HSE06 run on interstitial gallium near the interface between amorphous SiO2 and amorphous InGaZnO4 in model 2, 0.9 Å inward from interface 2 in amorphous InGaZnO4, bonded to 5 O at q = +3 and to 3 O + 1 Si at q = +1 (remark: one site in one model) finished: total spin magnetic moment (q = +1) = 0.00 Bohr magnetons, shortest interatomic distance from the Ga atom to a bonded neighbour, O, charge state +1 = 1.881 Å, IAO charge on the gallium atom (q = +1) = 0.68 e
HSE06 run on Cl on N's site beside Cl on N's site in free-standing monolayer h-BN (remark: such sites, shapes and spins missed their lab check) finished: total spin magnetization for charge state +2 = 0.0 Bohr magnetons, total spin magnetization for charge state +1 = 1 Bohr magnetons, total spin magnetization for charge state 0 = 0.0 Bohr magnetons, total spin magnetization for charge state -1 = 1 Bohr magnetons, total spin magnetization for charge state -2 = 0.0 Bohr magnetons
HSE06 run on O vacancy near the interface of HfO2/SiO2 on Si(001) (model 2), 2.8 Å inside a-SiO2, from interface 3, the second interface of SiO2 with HfO2, at a 2-fold Si-coordinated site (remark: one site in one model; the carrier is trapped on other atoms nearby; its rebonding leaves an atom further out short of a bond; the defect moves or rebonds away from this site) finished: total spin magnetic moment (q = +1) = 1 Bohr magnetons, shortest Si-Si distance across the vacancy in charge state +1 = 4.47 Å, Hirshfeld spin moment of the Si atom carrying the most spin, charge state +1 = 0.53 Bohr magnetons
HSE06 run on N dangling bond (backed by two Si) with Se in place of the N near the interface of Si3N4 on the polar faces of Al0.25Ga0.75N, 3.3 Å into a-Si3N4 from interface 1, where Si3N4 meets the metal-polar (0001) face of Al0.25Ga0.75N (remark: one site in one model) finished: total spin magnetic moment (q = 0) = 0.00 Bohr magnetons, shortest interatomic distance from the Se atom to a bonded neighbour, Si, charge state 0 = 2.212 Å, IAO charge on the selenium atom (q = 0) = -0.33 e